Computed values

Within r²SCAN, CaO7P2Zn [#14] is found to have a CBM effective mass of 0.53 m0.
Cd2IKO6 [#146] was studied in r²SCAN, where its CBM effective mass equals 0.34 m0.
Within r²SCAN, orthorhombic lithium thioindate is found to have a CBM effective mass of 0.35 m0.
Be3BrLi4O12P3 sodalite was studied in r²SCAN, where its CBM effective mass equals 0.54 m0.
spinel Er2MgSe4 was studied in r2SCAN+rVV10, where its CBM effective mass equals 0.40 m0.
Within r²SCAN, Sr2SeF2 [I4/mmm] is found to have a CBM effective mass of 0.68 m0.
Within r2SCAN+rVV10, C10H12I8N2Te [#15] is found to have a CBM effective mass of 0.96 m0.
Ge2K6O7 [#14] was studied in r²SCAN, where its CBM effective mass equals 0.46 m0.